PdFrIO6 (space group P312) / r2SCAN shifted to the HSE06 gap / RI (long-wavelength limit): 2.03 / high-frequency dielectric constant: 4.13 / refractive index at 589 nm: 2.13 / optical anisotropy Δn in the long-wavelength limit: 0.222 / birefringence Δn at 589 nm: 0.281 / constringence: 13